Computed values

- rubidium sodium iridium oxide Rb$_{3}$NaIr$_{2}$O$_{9}$ (space group P6$_{3}$/mmc): r2SCAN density of states at the Fermi energy including spin-orbit interaction 0.48 per eV per atom, atomization energy per atom with SOC 4.02 eV atom⁻¹